crystal, space group, method, total (electronic + ionic) dielectric constant
Ba2YAsO6, "Fm-3m, No. 225", PBEsol, 20.1
PbB2ZrO6, "R-3, No. 148", PBEsol, 23.5